First-principles data

Formula & Space group & Theory & Result \\
\hline
HfTaFe & I4mm & DFT-r2SCAN & computed E$_g$^SOC 0.00 eV \\
Au$_2$IrCoLa$_6$ & P2$_1$/c & DFT-r2SCAN & Ir 5d electron count per atom (filled states) 8.0; band center ε_5d − E$_F$ of occupied Ir states -3.03 eV; Au 5d electron count per atom (filled states) 9.5; band center ε_5d − E$_F$ of occupied Au states -5.01 eV \\
Ga$_4$Rh$_2$NiLa & R$\bar{3}$m & DFT-r2SCAN & volume 17.0 Å3/atom \\
AlAu$_2$ & Pnma & DFT-r2SCAN & mean Au Bader volume 21.5 Å³; mean Al Bader volume 6.4 Å³ \\
Sn$_4$IrY$_2$ & Amm2 & DFT-r2SCAN & ε$_1$ at 633 nm 6.7; imaginary part of the dielectric constant at a wavelength of 633 nm 20 \\
AlSc$_6$Sb$_2$ & P$\bar{6}$2m & DFT-r2SCAN & average Bader charge of Sc 1.23 e; average Bader charge of Al -2.86 e; average Bader charge of Sb -2.27 e \\
HgRb$_2$TeSe & P2$_1$/m & r2SCAN+rVV10 & computed minimum vertical band gap in the presence of SOC 0.97 eV \\
V$_3$Nb$_2$Cr$_3$Li$_4$O$_{16}$ & Cm & r2SCAN+U & formation enthalpy -2.60 eV per atom \\
C14H16Cl2N2O6 & P-1 & r2SCAN+rVV10 shifted to the HSE06 gap & computed absorption onset energy minus bandgap 0.03 eV; direct absorption onset at α = 10 μm⁻¹ 3.07 eV; direct absorption coefficient at 589 nm 0.00 per μm; ideal solar cell efficiency for a 0.5 μm thick absorber with direct absorption only 7.0 % \\
IrCo$_8$S$_8$ & Fm$\bar{3}$m & DFT-r2SCAN & mean Co Bader volume 10.5 Å³; mean Ir Bader volume 16.2 Å³; mean S Bader volume 17.0 Å³ \\
Sn$_4$PdSc & I4/mcm & DFT-r2SCAN & absorption cross section per unit volume of a small sphere in water from 400 to 700 nm 14 μm²/μm³; absorption cross section per unit volume of a small sphere in water from 700 to 1350 nm 3.9 μm²/μm³ \\
Sn$_3$PdNi$_2$Sc$_3$ & P$\bar{6}$2m & DFT-r2SCAN & nearest-neighbour Ni–Sn distance 2.63 Å; nearest-neighbour Pd–Sn distance 2.73 Å; nearest-neighbour Sc–Ni distance 2.87 Å \\
Rb3Cu2PuCl9 & C2/m & r2SCAN+rVV10 & nearest-neighbour Cu–Cl distance 2.36 Å; nearest-neighbour Pu–Cl distance 2.65 Å; nearest-neighbour Rb–Cl distance 3.35 Å \\
ScRhPt6 & P4/mmm & DFT-r2SCAN & ε$_2$ at 3 eV excluding the intraband (Drude) term 16; ε$_2$ at 5 eV excluding the intraband (Drude) term 7.7 \\
KBaPdF6 & Cm & DFT-r2SCAN & CBM effective mass 5.10 m_e \\
Ba(IO$_3$)$_2$·H$_2$O & C2/c & DFT-r2SCAN & density of states effective mass for electrons 2.1 m_e; CB effective density of states at room temperature 7.6e+19 cm^-3; energy separation to the next conduction band 0.28 eV; hole effective mass 5.5 m_e; density of states effective mass of holes 9.5 m_e; effective valence band density of states (300 K) 7.4e+20 cm^-3 \\